First-principles data

- NiO [P42/mmc]: DFT-r2SCAN lowest optical-branch frequency at the BZ center (negative for an imaginary mode) 225.2 cm-1